| crystal | symmetry | method | remark | formation energy from the elements [eV/atom] |
|---|---|---|---|---|
| trigonal GeSi6C | P3m1 | revTPSS | doubtful: it includes the strain energy of another functional's geometry | 0.2 |